First-principles data

compound; system; method; remark; Bader charge of the reacting H atom at the transition state [e]; Bader charge of the reacting Hf atom at the transition state [e]
a-HfO2 (6.7 OH/nm²); "reaction O-H* + HfCp(OMe)3 → O-Hf(C5H5)(OMe)2* + MeOH (HfCp(OMe)3 = (cyclopentadienyl)trimethoxohafnium) at a full inhibitor layer of butanethiol (bound by BuSH + OH* → C4H9S* + H2O; 3.3 per nm²), less one molecule per cell,, 1.19 nm² supercell"; r2SCAN+rVV10; one patch of a glass that a learned potential made; 0.63; 2.57